HfCuGe (Pnma) was studied in PBEsol, where its formation energy from the elements equals -0.56 eV atom⁻¹.

Within r²SCAN+rVV10, V₄AlTe₈ (C2/m, No. 12) is found to have a theoretical density of 6.31 g cm⁻³, an E_compound − E_competing phases of 48 meV per atom, an E_coh of 3.86 eV atom⁻¹ and a N(E_F) of 0.34 per eV per atom.

Ge_P in BeSiAsP (Cc, No. 9) was studied in r²SCAN, against HSE06's band edges, where its acceptor level above the VBM equals 0.61 eV and its energy separation between the deepest defect level and the nearest band edge equals 0.61 eV.

Within r²SCAN, AlBe₃Nb₂ (P6₃/mmc, No. 194) is found to have a calculated band-gap energy of 0.00 eV.

Within r²SCAN, Ta4Ni3 (P6/mmm) is found to have a formation energy from the elements of -0.21 eV atom⁻¹.

The (0001) surface of Ni2TiSi (P63/mmc) was studied in r²SCAN (remark: on the Ti side of (0001), S next to Ti, H to Ni), where its r2SCAN energy of H₂S fragments coadsorbed on neighboring sites equals -3.43 eV.

Within r²SCAN, the (001) Y₂BaS₄ surface (Pnma, No. 62) is found to have a surface energy γ of 0.68 J m⁻².

the (110) Co₉Si₄B₂ surface (I4̄2m, No. 121) was studied in r²SCAN, where its surface energy γ equals 2.41 J m⁻².

Within r²SCAN, Rh₃Pr₂Si (R3̄m, No. 166) is found to have a formation energy from the elements of -0.86 eV atom⁻¹.

Within r²SCAN, AgNb₁₅B₁₆ (Cmm2, No. 35) is found to have a theoretical density of 7.59 g cm⁻³, an E_compound − E_competing phases of 105 meV per atom, an E_coh of 6.92 eV atom⁻¹ and a N(E_F) of 0.31 per eV per atom.

stannite-type ZnCu₂GeSe₄ was studied in HSE06, where its formation energy from the elements equals -0.49 eV atom⁻¹.

Within the study of adsorption in HSE06 (starting from r²SCAN's structures), the (010) Pt₃Pr₂ surface (Cmce, No. 64) is found to have an E_ad of H using HSE06 of -0.70 eV, a CO adsorption energy (HSE06) of -1.602 eV and a difference in adsorption energy (H minus CO) at the HSE06 level of 0.90 eV.